Simulation summary

r²SCAN gives Sr2PdCu3Ge4 in P-4m2 a permittivity at 633 nm (ε1) of -11 and a permittivity at 633 nm (ε2) of 9.7. r²SCAN predicts that MgNi2Ge in Cmcm has a permittivity at 633 nm (ε1) of -1.7 and a permittivity at 633 nm (ε2) of 20. r²SCAN gives Ca2Pd3Cu in R-3m a permittivity at 633 nm (ε1) of -5.1 and a permittivity at 633 nm (ε2) of 18. r²SCAN predicts that Li2PdH5 in Cmcm has a permittivity at 633 nm (ε1) of -0.03 and a permittivity at 633 nm (ε2) of 0.62.